Computed values

Crystal  System  Functional  Harmonic wavenumber for a supercell of 64 lattice sites with single-k-point sampling [1/cm]
silicon  F–N complex (F_i–N_Si), charge 0, C1 but nearly Cs symmetry, local vibrational mode: the 3rd highest of 3  PBEsol at r²SCAN's lattice  662